Task: estimate the HSE result for a vanadium substitutional on Si in GeSi3 (P-4m2) (at the 2g position of the ordered alloy, a site surrounded by 2 Si and 2 Ge atoms at 2.38 Å on average) (remark: this method missed its lab check).
Answer: highest stable defect charge state 0.00 e and lowest stable charge state -1 e

Task: estimate the r2SCAN+rVV10 result for a free-standing (011) film of 16 cation layers cut from polar orthorhombic (Pca21) HfO2 (polar axis c, bare, faces named by its polarization as cut) (remark: not checked against measurements; the film left that phase as it relaxed, and what it became depends on the search; the phase may yet survive in DFT; a lower form may have been missed).
Answer: avg. O bond length (O CN = 3, positive polar face) 2.14 angstrom and mean Bader charge of 3-coordinate oxygen at the positively polarised face -1.31 e

Task: estimate the r2SCAN-D4//PBE0-D3(BJ) result for the gas-phase reaction Ge(OtBu)2 → Ge(OH)(OtBu) + Me2C=CH2 (remark: not checked against measurements).
Answer: enthalpy change of the reaction at 298 K 57.2 kJ/mol

Q: What does HSE06 ΔSCF on r2SCAN geometries give for F_S in molybdenite (molybdenum disulphide) (P63/mmc) (2H polytype, at the measured lattice, charge +1, atom: Mo with 1 F at 2.21 Å and 5 S at 2.38 to 2.39 Å, 2.2 Å from the defect) (remark: such values missed their lab check, which had only other elements)?
A: The Mo 3d binding energy shift with respect to the pristine bulk is 0.74 eV.

Q: What does PBEsol + dilute-defect thermodynamics give for Pt2Si (diplatinum silicide) (I4/mmm) (Si-rich by 0.2 at.%) (remark: the same calculation in r2SCAN missed its lab check on diffusion in compounds; a lower path may exist)?
A: The in-plane (⟂ c) effective diffusion activation energy at 300 °C, Si vacancy mechanism, including formation and migration terms is 6.21 eV, the Arrhenius activation energy of D⊥c for the Pt antisite-vacancy pair at 300 °C, including defect formation and migration is 11.24 eV and the Arrhenius activation energy of D⊥c for the Si antisite-vacancy pair at 300 °C, including defect formation and migration is 0.86 eV.

Q: What does rev-vdW-DF2//r2SCAN+rVV10 give for the etch reaction CoCl2(s) + 2 PEt3(g) → CoCl2(PEt3)2(g) of bulk CoCl2 crystal (R-3m) (remark: only r2SCAN+rVV10 has a lab check's verdict; another spin state is close in energy)?
A: The overall reaction energy per atom removed is -1.15 eV.

Q: What does ωB97M-V//ωB97X-D3(BJ) give for the MoO2 + F channel of gas-phase MoO2F dissociation (remark: not checked against measurements)?
A: The bond strength (BDE, 0 K) is 5.85 eV.

Task: estimate the HSE result for Sc3GaC (Pm-3m) (geometry optimized at the r²SCAN level) (remark: its Fermi surface is small, so slight doping could change this greatly).
Answer: ρ₀λ product (constant mean free path approximation) 236 ×10⁻¹⁶ Ω m²

Task: estimate the r²SCAN result for wurtzite-type AlN with La substituting 25% of the cations in c-axis-oriented columns (Al36La12N48 periodic cell, no epitaxial constraint, relaxed lattice, free of domain walls) (remark: the same calculation in r2SCAN+rVV10 missed its lab check).
Answer: piezoelectric charge constant d33 3.2 pm/V, piezoelectric charge constant d31 -1.7 pm/V, piezoelectric charge constant d15 -6.8 pm/V and clamped-film piezoelectric coefficient d33,f along c 2.37 pm/V

Task: estimate the harmonic transition-state theory on RPBE//rev-vdW-DF2 result for the reaction NH3* + F* → NH2* + HF* on Al-terminated γ-TiAl(110) (remark: a lower minimum lies just before the saddle).
Answer: log10 k_fwd (s⁻¹ per site, unit coverages) at 200 °C -2.3, log10 k_fwd (s⁻¹ per site, unit coverages) at 300 °C 0.3 and log10 k_fwd (s⁻¹ per site, unit coverages) at 400 °C 2.2

Task: estimate the rev-vdW-DF2//r2SCAN+rVV10 result for the reaction RuO4 → RuO3* + O* at a full inhibitor layer of 1,2,4-triazole (bound by triazole → C2H2N3* + ½ H2; 5.4 per nm²) on bare Cu(111) slab (A = 1.48 nm² per cell) (remark: not checked against measurements; the inhibitors move aside, over an unknown barrier; the top may be a constrained point on the way into the layer).
Answer: transition-state energy relative to the separated reactants 0.03 eV and shift of the transition-state energy by the inhibitor, inhibited less uninhibited surface, each at its best site 1.83 eV

Q: What does r2SCAN+rVV10 give for a surface Si atom (bonded to 3 Si, and to I of the adsorbate; 1.9 Å below the adsorbate-free surface's top heavy atom) beside reacted SiH2I2 (split into ClH2ISi (with Cl from the slab, with no bond to the surface) and I (on Si)) on Si(100)-(2×1), with one Cl on each dimer atom (coverage 0.85 per nm²) (remark: other products may be lower)?
A: The minimum Si–Si bond length is 2.36 angstrom, the maximum bond distance r_max(Si–Si) is 2.42 angstrom and the Si–I(ads) bond length is 2.45 angstrom.